{"formula": "diamond-cubic Ge", "sg": "Fd-3m", "case": "Bi on Ge's site next to S on Ge's site, at the measured lattice, charge +1, atom: Bi with 3 Ge at 2.69 Å and 1 S at 3.22 Å, part of the defect", "xc": "r²SCAN ΔSCF", "remark": "such values missed their lab check, which had only other elements; one k-point can split like atoms by about 0.3 eV; the frozen core may make Bi's shifts too large", "ΔE_B(Bi 4f) relative to Bi_Ge (q = +1) [eV]": -0.61, "initial-state contribution to the Bi 4f core-level shift relative to substitutional Bi on the Ge site in charge state +1 [eV]": -0.64, "core-hole screening contribution to the Bi 4f binding-energy shift with respect to substitutional Bi_Ge with charge +1 [eV]": 0.03}